When oxygen vacancy near the interface of silicon (001) with Si4O5N2 (4.7 Å into the amorphous Si4O5N2 from interface 1, total charge 0, reaction: among the atoms of Si-Si + a free H atom, a step that forms Si-H) is calculated with hybrid DFT (HSE06) (remark: one path at one site in one model; not checked against measurements), the energy of the final state relative to the neutral site alone and a free H atom is -3.06 eV.

We ran r²SCAN+rVV10 on Ir substitutional at the Mo site of freestanding single-layer 2H-MoSe2 (remark: such values missed their lab check) and found that its (+1/+2) charge transition level above the VBM is -0.32 eV, its (+1/+2) charge transition level below the CBM is 1.89 eV, its (+2/+1) charge transition level relative to the vacuum level is -5.90 eV, its (0/+1) charge transition level above the VBM is 0.59 eV, its (0/+1) charge transition level below the CBM is 0.98 eV and its (+1/0) charge transition level relative to the vacuum level is -4.99 eV.

When a nearest-neighbor F_{i}–V_{Si} pair in silicon (charge state +1, Cs symmetry) is calculated with DFT (r2SCAN) (remark: the structure may be metastable in r2SCAN), the d(F–Si) at the defect (64-atom host supercell, 1 k-point) is 1.657 Å and the total spin moment m_spin is 0 μB.

When the etch step (*O)3Si(SH) + H2O(g) → (*O)2Si(OH)(SH) + *OH (H2O breaking the Si-O back bond) on α-cristobalite SiO2(101) surface with 4.9 single silanols/nm² (periodic slab with a lateral area of 1.63 nm²) is calculated with HSE06-D3(BJ)//r²SCAN+rVV10 (remark: not checked against measurements), the energy change on adsorption of the intact reactant (negative if bound) is -0.56 eV, the reaction energy ΔE_r (product relative to isolated reactants) is 0.93 eV and the ΔE_rxn (separated reactants → product, best site found) is -0.06 eV.

We ran RPBE ΔSCF on r²SCAN+rVV10 geometries on an N atom (bonded to 2 Ta of the surface) of reacted NF3 (split into N (on Ta) and 3 × F (on Ta)) on clean (100) facet of the cubic polymorph of TaN (distorted structure) (coverage 0.65 × 10¹⁴ cm⁻²) (remark: not checked against measurements; the thin slab distorts; the surface is metastable, as it has a lower form; the slab is probably too thin, so it may be 0.4 eV off; other products may be lower) and found that its XPS chemical shift of N 1s vs. N bonded to 3 F in NF3(g) (adsorbate-free surface work function added) is -14.28 eV.

When shandite-type Ni3S2Sn2 (R-3m) (r2SCAN-relaxed structure) is calculated with r²SCAN + spin-orbit coupling + Boltzmann transport with a constant mean free path (remark: the same calculation in r2SCAN missed its lab check), the Hall carrier concentration n_H at 295 K (from the magnitude of the mean R_H) is 3.19 ×10²² cm⁻³ and the Hall mobility per nanometre of carrier mean free path (T = 295 K) is 0.987 cm² V⁻¹ s⁻¹.

We ran DFT (PBEsol) on an isolated O adatom on Ir(111) (remark: the same calculation in r2SCAN+rVV10 missed its lab check on barriers) and found that its adatom migration barrier for hopping in the most favorable direction is 0.541 eV.

When *Ta(CH3)4Cl → *Ta(CH3)3Cl + *CH3 on the Al-terminated (110) facet of Al3Ta is calculated with RPBE//rev-vdW-DF2 (remark: the barrier may be too low, as DFT didn't follow the whole path; the top lies below the separated reactants or products), the forward barrier E_a,fwd, referenced to the adsorbed reactant is -0.01 eV.

We ran r²SCAN + T-matrix and Boltzmann transport on the Zr_{Al} defect in corundum (alumina) (direction-averaged, defect charge +1, carrier-phonon scattering not included) (remark: this method missed its lab check on dopants that give free carriers; the defect's scattering is probably a little low) and found that its number density of defects degrading the 300 K lattice thermal conductivity by 10% is 2.1e+19 cm⁻³ and its number density of defects degrading the 300 K lattice thermal conductivity by 50% is 4e+20 cm⁻³.

When interstitial W in 4H-SiC (P63mc) (net spin 1 μB at charge +3 and 0 μB at charge +2) is calculated with HSE06 + one-dimensional multiphonon theory (remark: the repulsion is overstated; depends on where the coupling is taken; such values missed their lab check badly, and real capture can be far faster), the direct multiphonon hole capture cross-section at 300 K, charge state +2 is 1.7e-20 cm², the direct multiphonon hole capture cross-section at 150 K, charge state +2 is 5.5e-22 cm², the direct multiphonon hole capture cross-section at 450 K, charge state +2 is 9e-20 cm², the C_p (300 K, direct multiphonon capture, defect charge q = +2 before capture) is 1.6e-13 cm³/s and the local Arrhenius activation energy of the cross-section for capturing a hole at charge +2, near 300 K is 0.11 eV.

We ran DD-PBE0 on r²SCAN+rVV10 geometries on Ba-substituted perovskite SrTiO3 (1 Ba on Sr sites per 8 formula units) (fully relaxed, space group R3m) (remark: not checked against measurements) and found that its theoretical E_g is 3.4 eV.

We ran HSE06 (relaxed in HSE06) on nitrogen substituting for oxygen in amorphous indium gallium zinc oxide (In:Ga:Zn = 4:2:3) (threefold O site in the pristine host, with Ga at 1.85 Å, Zn at 1.87 Å and In at 2.14 Å) (remark: a learned potential made the glass; not checked against measurements, and a related check on crystals missed; one site in one model) and found that its (0/+1) charge transition level below the CBM is 0.76 eV, its (−1/0) charge transition level below the CBM is 0.67 eV, its (−1/+1) charge transition level above the VBM is 1.47 eV, its (0/+1) charge transition level above the VBM is 1.43 eV and its (−1/0) charge transition level above the VBM is 1.52 eV.

We ran LC-ωPBE-D3(BJ)/SMD//B3LYP-D4 on F⁻-induced Al–O bond scission in the Al2O3 model cluster AlF2(H2O)-OAl(OH)2(H2O) in water (3 additional explicit water molecules, 1 M etchant, pathway in which the metal first binds the incoming group) (remark: this method missed its lab check; includes the metal's uptake of water; the metal may hold too few waters; forms with a further bridge, which can be much lower, were left out) and found that its reactant-complex free energy at 25 °C, referenced to the free reactants is -8.4 kJ mol⁻¹, its Gibbs energy of activation for TS1 measured from the separated reactants (Al-F formation and H transfer, 25 °C) is 20.7 kJ mol⁻¹, its intermediate free energy referenced to the free reactants (bond not yet broken, entering group other than water bonded to the metal, 25 °C) is -45.0 kJ mol⁻¹, its Gibbs free energy of TS2 (Al–O bond cleavage) relative to the separated reactants at 25 °C is -6.2 kJ mol⁻¹ and its ΔG_PC relative to isolated reactants (T = 25 °C) is -23.7 kJ mol⁻¹.

When interstitial oxygen in amorphous indium gallium zinc oxide (In:Ga:Zn = 1:2:1) (at a site where it rests at charge 0 as a peroxide ion, with O bonded to Zn at 2.00 Å, Zn at 2.03 Å, Zn at 2.14 Å, and O bonded to Ga at 2.03 Å) is calculated with DFT (r2SCAN) (remark: a learned potential made the glass; not checked against measurements, and a related check on crystals missed; a single hole may be bound too weakly; one site in one model), the effective correlation energy U is -1.02 eV.

When Ni(Me-amd)2 adsorbed on Ni-terminated δ-Ni2Si(100) (axes b < a < c) (Me-amd: N,N'-dimethylacetamidinate) is calculated with detailed balance with unit sticking on r²SCAN+rVV10//rev-vdW-DF2 (remark: the same calculation in rev-vdW-DF2 missed its lab check on binding energies), the log10 k_des (s⁻¹) at 200 °C is -26.9, the log10 k_des (s⁻¹) at 300 °C is -18.5 and the log10 k_des (s⁻¹) at 400 °C is -12.6.

We ran BEEF-vdW on rescaled rev-vdW-DF2 geometries on Al in place of one Ti atom 5.1 Å below the Si/Ti-terminated TiSi(210) surface (axes b < c < a) (remark: the same calculation in rev-vdW-DF2 missed its lab check on pure metals) and found that its substitutional formation energy E_form (Al supplied by solid aluminum, Ti removed to solid titanium) is 2.69 eV.

We ran HSE06-D3(BJ)//r²SCAN+rVV10 on the ligand transfer F* + GeCl4 → Cl* + GeFCl3, which hands Cl to a top Ga atom (originally bonded to 3 F and 2 O) on fluorinated β-Ga2O3(010) with 11.6 F/nm² (lateral cell area of 1.37 nm²) (remark: not checked against measurements; the ligand ends on another atom; the surface is metastable, as it has a lower form) and found that its ΔE_rxn (separated reactants → separated products) is -0.27 eV and its desorption energy (E_des) of the gas-phase product is 0.31 eV.

When the reaction Ru(EtCp)2 → C14H17Ru* + H* (by C-H scission; Ru(EtCp)2 = bis(ethylcyclopentadienyl)ruthenium) at a full inhibitor layer of butanal (bound by butanal → C4H7O* + ½ H2; 3.8 per nm²), less one molecule per cell, on bare Ru(0001) (1.57 nm² cell, gas at 10 Pa) is calculated with transition-state theory on optB88-vdW//r²SCAN+rVV10 (remark: not checked against measurements; the inhibitors move aside, over an unknown barrier; with estimated vibrations), the k_B T² d ln k/dT for the reaction from the adsorbed state at 250 °C is 0.42 eV, the log10 of the first-order rate constant for reaction of the adsorbed species, in s⁻¹, at 250 °C is 8.8, the log10 k_r (reverse reaction, k_r in s⁻¹) at 250 °C is 7.1 and the decadic logarithm of the reaction probability per incident molecule at 250 °C is 0.0.

When a C atom (in C2H5O2; bonded to H, 2 O and C) of reacted acetic acid (turned into C2H5O2 (with H from the slab, on Si)) on Si0.5Ge0.5(100)-2×1 with 1 ML of H (one on every dimer atom) (coverage 0.82 × 10¹⁴ cm⁻²) is calculated with r²SCAN ΔSCF on r²SCAN+rVV10 geometries (remark: one random arrangement of the alloy; other products may be lower), the carbon 1s ionisation energy referred to the adsorbate-free surface's vacuum level after calibration against a single measured line is 292.58 eV.

When the reaction Hf(NMe2)4 → C8H23HfN4* + H* (by C-H scission; Hf(NMe2)4 = tetrakis(dimethylamido)hafnium) at a full inhibitor layer of pyridine (bound by pyridine → C5H4N* + ½ H2; 4.7 per nm²) on bare Cu(111) slab (1.48 nm² supercell, gas pressure 10 Pa) is calculated with transition-state theory on optB88-vdW//r²SCAN+rVV10 (remark: not checked against measurements; a product has no bond to the surface, and might desorb; the inhibitors move aside, over an unknown barrier; with estimated vibrations), the log10 k_r (reverse reaction, k_r in s⁻¹) at 250 °C is 7.3.

When the dissociation of adsorbed AlHF into adsorbed AlF and H on the Al/Ni-terminated NiAl(110) surface is calculated with harmonic transition-state theory on rev-vdW-DF2 (remark: this method missed its lab check on barriers), the log10 k_f(200 °C) in s⁻¹ is 12.8, the log10 k_f(300 °C) in s⁻¹ is 12.9, the log10 k_f(400 °C) in s⁻¹ is 12.9 and the log₁₀(k_−1/s⁻¹), reverse step, per site with θ = 1 for each reacting adsorbate, T = 300 °C is 11.2.

We ran CCSD(T)//PBE0-D3(BJ) on the gas-phase reaction In(NEt2)3 + NH3 → In(NH2)(NEt2)2 + HNEt2 (remark: not checked against measurements) and found that its enthalpy of reaction at 298 K is 1.4 kJ mol⁻¹.

When an isolated C adatom on W(110) is calculated with DFT (PBEsol) (remark: not checked against measurements), the adsorption energy relative to the free atom (negative = bound) is -8.637 eV.

When gaseous MeCH=NH (name: ethanimine) is calculated with ωB97M-V//ωB97X-D3(BJ), the N 2p component of the MO emptied upon vertical ionization is 66 %, the H 1s component of the MO emptied upon vertical ionization is 14 %, the N 2s component of the MO emptied upon vertical ionization is 11 %, the C 2p component of the MO emptied upon vertical ionization is 6 % and the RMS radius of the vertically ionized orbital is 1.3 Å.

When the gas-phase reaction Sc(NiPr2)3 → ScH(NiPr2)2 + iPrN=CMe2 is calculated with transition-state theory on PBE0-D3(BJ) (remark: not checked against measurements; the saddle lies below the separated products), the log10 k∞ (s⁻¹) at 200 °C is 1.7, the log10 k∞ (s⁻¹) at 300 °C is 4.7 and the log10 k∞ (s⁻¹) at 400 °C is 6.0.

When the aqueous cleavage of the Zn-O bond of Zn(OH)(H2O)2-OGa(OH)2(H2O) (a cluster model of an oxide of In, Ga, Zn or Sn, such as IGZO or ITO) by HF2⁻ (3 further explicit waters, etchant at 1 mol/L, a path on which the metal first binds the new group) is calculated with PBE0-D3(BJ)/SMD//B3LYP-D4 (remark: this method missed its lab check; the change with temperature is unreliable; the metal has fewer neighbors than in many solids, so may react far more easily than its film; the metal may hold too few waters; ωB97M-V's barriers on metals are below measured ones; forms with a further bridge, which can be much lower, were left out), the log10(k_Eyring/s⁻¹) per bond at 80 °C with 1 mol/L etchant is 9.7.

We ran PBE0-D3(BJ)/SMD//B3LYP-D4 on B–O bond cleavage in B(OH)2-OSi(OH)3 (a borosilicate glass cluster model) by HF in aqueous solution (with 3 extra explicit water molecules and 1 M etchant, via an associative route) (remark: this method missed its lab check; the change with temperature is unreliable) and found that its log10(k_Eyring/s⁻¹) per bond at 80 °C with 1 mol/L etchant is 4.2.

We ran CCSD(T)//ωB97X-D3(BJ) on the gas-phase ion-pair dissociation e⁻ + HfFCl → HfCl⁺ + F⁻ + e⁻ (remark: not checked against measurements; spin-contaminated) and found that its 0 K thermochemical threshold energy is 10.53 eV.

We ran PBE0-D3(BJ)//ωB97X-D3(BJ) on gaseous MoBr2(CO)⁻ (quartet, anion of: dibromo(carbonyl)molybdenum) (remark: the doublet is spin-contaminated, so the true gap may differ much) and found that its E_el(doublet) − E_el(quartet) is 0.25 eV.

When an O atom (bonded to 2 In and 1 Ga at 1.83 to 2.11 Å) in amorphous InGaZnO4 (cooled at 3 K/ps) (defect-free, quenched sample 1) is calculated with LAK on r²SCAN geometries (remark: such values missed their lab check; a learned potential made the glass), the ¹⁷O quadrupolar coupling constant C_Q is 5.07 MHz.

When an H atom (nearest O at 0.972 and 2.65 Å; its O has Zn at 2.05 Å (which has 4 O), In at 2.30 Å (5 O), In at 2.33 Å (5 O)) at an O vacancy holding two H (charge +1; as one H on metal and a hydroxyl; the missing O was bonded to 2 In and 1 Ga; nearest metals Ga at 1.9 Å, In at 2.4 Å, In at 2.5 Å, Zn at 3.2 Å and Zn at 3.7 Å) in amorphous 5:1:6 indium-gallium-zinc oxide is calculated with DFT (r2SCAN) (remark: a learned potential made the glass; this form is never the stable one in HSE06), the s-like net spin within the atom's PAW radius is -0.003 electrons.

When the gas-phase ion-pair formation e⁻ + RuF2 → RuF⁺ + F⁻ + e⁻ is calculated with CCSD(T)//ωB97X-D3(BJ) (remark: not checked against measurements), the 0 K thermochemical threshold energy is 10.13 eV.